When the band of the O-H stretch of weakly hydrogen-bonded OH bonded to Si (the higher in wavenumber of 2 such; 2 modes per cell) at the reacting site after the step O-H* + HfBr4 → O-HfBr3* + HBr on α-cristobalite SiO2(101) with 4.9 single silanols per nm² (1.6 nm² cell) is calculated with r2SCAN+rVV10 (remark: such values missed their lab check in r2SCAN+rVV10; the product may have lower forms), the harmonic wavenumber of the band's lowest mode is 3757 cm-1, the harmonic wavenumber of the band's highest mode is 3779 cm-1, the harmonic wavenumber (as seen by a field normal to the surface) is 3757 cm-1 and the harmonic wavenumber (as seen by a field parallel to the surface) is 3770 cm-1.
We ran r2SCAN+rVV10 on the band of the bend of OH bonded to two Al (the highest in wavenumber of 3 such; 6 modes per cell) at the reacting site before the step O-H* + HfCl4 → O-HfCl3* + HCl on hydroxylated α-Al2O3(0001), with 15.3 bridging OH per nm² (1.4 nm² cell) (remark: such values missed their lab check in r2SCAN+rVV10) and found that its harmonic wavenumber of the band's lowest mode is 887 cm-1, its harmonic wavenumber of the band's highest mode is 971 cm-1, its harmonic wavenumber (as seen by a field normal to the surface) is 934 cm-1 and its harmonic wavenumber (as seen by a field parallel to the surface) is 921 cm-1.
When the band of the symmetric N-H stretch of weakly hydrogen-bonded NH2 bonded to Si (4 modes per cell) at the reacting site after the step N-H* + MoF6 → N-MoF5* + HF on β-Si3N4(0001) with 6.0 NH2 and 6.0 NH per nm² (1.5 nm² cell) is calculated with r2SCAN+rVV10 (remark: such values missed their lab check in r2SCAN+rVV10; the product may have lower forms), the harmonic wavenumber of the band's lowest mode is 3472 cm-1, the harmonic wavenumber of the band's highest mode is 3542 cm-1, the harmonic wavenumber (as seen by a field normal to the surface) is 3497 cm-1 and the harmonic wavenumber (as seen by a field parallel to the surface) is 3524 cm-1.
We ran r2SCAN+rVV10 on the band of the rock of NH2 bonded to Si (3 modes per cell) at the reacting site before the step N-H* + SiMe3(NMe2) → N-SiMe3* + HNMe2 on Si(100)-(2×1), with one NH2 and one H on each dimer, and every NH2 on the same side of the row (1.2 nm² cell) and found that its harmonic wavenumber of the band's lowest mode is 850 cm-1 and its harmonic wavenumber of the band's highest mode is 864 cm-1.
We ran r2SCAN+rVV10 on the band of the rock of CH3 bonded to C (mixed with the twist of CH2 bonded to C and Zn; wag of CH2 bonded to C and Zn; the lower in wavenumber of 2 such; 2 modes per cell) at the reacting site after the step O-H* + ZnEt2 → O-ZnEt* + C2H6 on (-111) facet of monoclinic HfO2 hydroxylated to 2.3 terminal and 2.3 bridging OH sites per nm² (lateral cell size 1.3 nm²) (remark: such values missed their lab check in r2SCAN+rVV10; the product may have lower forms) and found that its harmonic wavenumber of the band's lowest mode is 926 cm-1 and its harmonic wavenumber of the band's highest mode is 956 cm-1.